Formula & Symmetry & Method & Result \\
\hline
MgO & Ibam & r²SCAN shifted to the HSE06 gap & lowest photon energy with direct absorption coefficient α$_{dir}$ ≥ 1 μm⁻¹ 4.90 eV; calculated optical absorption onset relative to E$_{g}$ 0.07 eV; lowest photon energy with direct absorption coefficient α$_{dir}$ ≥ 10 μm⁻¹ 5.89 eV; 589 nm absorption coefficient due to k-conserving transitions 0.00 per μm; limiting efficiency of a 0.5-micrometre-thick solar cell based on the direct absorption spectrum 0.0 % \\
La$_{3}$SbTe$_{2}$ & #15 & r²SCAN+rVV10 & ω$_{p}$ 4.05 eV; √⟨v_F²⟩ 6.41 ×10⁵ m/s; ρλ 19.8 ×10⁻¹⁶ Ω m²; lowest free-carrier plasma energy 3.89 eV; highest plasma frequency ω$_{p}$ in any direction 4.15 eV; product of resistivity and electron mean free path along the most favourable axis 19.0 ×10⁻¹⁶ Ω m² \\